First-principles data

formula  symmetry  functional  remark  result
Sc3YAl2N6  #164  DFT (PBEsol)  without LO-TO splitting  ω_max(Γ) 692 1/cm
SrPb3O4  #107  DFT-LDA  doubtful: it relaxed to a cell whose proportions differ from the given one's by over 8%  volume per atom 18.0 A^3/atom
CuAgGe2N2O2  #6  LDA+U  doubtful: it includes the strain energy of another functional's geometry  energy of mixing ΔE_mix (reference states: CuGeNO and AgGeNO, both in space group Pmc21) -3.576 meV per atom
Sc3HfAl2Rh6  #71  DFT (PBEsol)  -  mass per unit volume 8.922 g/cm^3; mean nearest-neighbor separation 2.666 angstrom; lattice constant a 4.390 angstrom; b-axis lattice constant 6.344 angstrom; c-axis lattice parameter 13.16 angstrom; mean Hf–neighbor distance (8 nearest neighbors) 2.706 angstrom